Simulation summary

LaGaOS2 in Pca21 by r²SCAN+D3(BJ)-ATM => mean electron mass 1.43 electron masses